First-principles data

Within DFT (r2SCAN), Ir4GaB3 in Pmmm, no. 47 is found to have a ΔH_f of -0.08 eV/atom.